DFT results

HSE06 gives the (101̄4) rhombohedral lithium hexafluoroniobate surface (No. 148) (top layer a half-occupied layer of F, then a half-occupied layer of F and LiNbF₂, from the bulk band edges) an ionization energy of 12.00 eV.